Calculated properties

the Li–C pair (neutral atoms, isolated) (collision treated classically, repulsive wall only, lowest state found, as a function of relative translational energy) was studied in scalar-relativistic r2SCAN (remark: not checked against measurements), where its transport cross section at 100 eV equals 0.745 Å², its transport cross section at 300 eV equals 0.322 Å², its transport cross section at 1000 eV equals 0.101 Å² and its transport cross section at 3000 eV equals 0.0259 Å². the Nb–Os pair (neutral atoms, isolated) (collision treated classically, repulsive wall only, lowest state found, as a function of relative translational energy) was studied in scalar-relativistic ωB97M-V (remark: not checked against measurements), where its transport cross section at 100 eV equals 4.69 Å², its transport cross section at 300 eV equals 3.23 Å², its transport cross section at 1000 eV equals 1.93 Å² and its transport cross section at 3000 eV equals 1.08 Å². Within scalar-relativistic PBE0, the Ga–Pd pair (neutral atoms, isolated) (collision treated classically, repulsive wall only, lowest state found, as a function of relative translational energy) (remark: not checked against measurements) is found to have a transport cross section at 100 eV of 4.32 Å², a transport cross section at 300 eV of 2.76 Å², a transport cross section at 1000 eV of 1.49 Å² and a transport cross section at 3000 eV of 0.805 Å². Within scalar-relativistic ωB97M-V, an isolated pair of neutral Rb and In atoms (lowest electronic state found, classical scattering by the repulsive part of the potential, by centre-of-mass energy) (remark: not checked against measurements) is found to have a transport cross section at 100 eV of 5.21 Å², a transport cross section at 300 eV of 3.20 Å², a transport cross section at 1000 eV of 1.79 Å² and a transport cross section at 3000 eV of 0.937 Å². Within scalar-relativistic MP2, the Ge–Cs pair (neutral atoms, isolated) (collision treated classically, repulsive wall only, lowest state found, as a function of relative translational energy) (remark: not checked against measurements) is found to have a transport cross section at 100 eV of 5.13 Å² and a transport cross section at 300 eV of 3.12 Å². Within scalar-relativistic MP2, an isolated pair of neutral Cs and Hf atoms (lowest electronic state found, classical scattering by the repulsive part of the potential, by centre-of-mass energy) (remark: not checked against measurements; less sure, as one determinant describes the pair poorly) is found to have a transport cross section at 100 eV of 5.98 Å² and a transport cross section at 300 eV of 3.78 Å². the Mn–Ir pair (neutral atoms, isolated) (collision treated classically, repulsive wall only, lowest state found, as a function of relative translational energy) was studied in scalar-relativistic r2SCAN (remark: not checked against measurements), where its transport cross section at 100 eV equals 4.00 Å², its transport cross section at 300 eV equals 2.66 Å², its transport cross section at 1000 eV equals 1.56 Å² and its transport cross section at 3000 eV equals 0.865 Å². Within scalar-relativistic PBE0, the Y–Pb pair (neutral atoms, isolated) (collision treated classically, repulsive wall only, lowest state found, as a function of relative translational energy) (remark: not checked against measurements) is found to have a transport cross section at 100 eV of 5.79 Å², a transport cross section at 300 eV of 3.64 Å², a transport cross section at 1000 eV of 2.06 Å² and a transport cross section at 3000 eV of 1.13 Å². the Ag–La pair (neutral atoms, isolated) (collision treated classically, repulsive wall only, lowest state found, as a function of relative translational energy) was studied in scalar-relativistic CCSD(T) (remark: not checked against measurements; less sure, as one determinant describes the pair poorly), where its transport cross section at 100 eV equals 5.33 Å², its transport cross section at 300 eV equals 3.51 Å² and its transport cross section at 1000 eV equals 2.04 Å². the Kr–Rb pair (neutral atoms, isolated) (collision treated classically, repulsive wall only, lowest state found, as a function of relative translational energy) was studied in scalar-relativistic Hartree-Fock (remark: not checked against measurements), where its transport cross section at 100 eV equals 5.45 Å², its transport cross section at 300 eV equals 3.07 Å², its transport cross section at 1000 eV equals 1.54 Å² and its transport cross section at 3000 eV equals 0.804 Å². Within scalar-relativistic Hartree-Fock, the Te–Tl pair (neutral atoms, isolated) (collision treated classically, repulsive wall only, lowest state found, as a function of relative translational energy) (remark: not checked against measurements) is found to have a transport cross section at 100 eV of 6.04 Å², a transport cross section at 300 eV of 4.00 Å², a transport cross section at 1000 eV of 2.34 Å² and a transport cross section at 3000 eV of 1.30 Å². the Rh–Os pair (neutral atoms, isolated) (collision treated classically, repulsive wall only, lowest state found, as a function of relative translational energy) was studied in scalar-relativistic ωB97M-V (remark: not checked against measurements), where its transport cross section at 100 eV equals 4.81 Å², its transport cross section at 300 eV equals 3.31 Å², its transport cross section at 1000 eV equals 1.99 Å² and its transport cross section at 3000 eV equals 1.13 Å².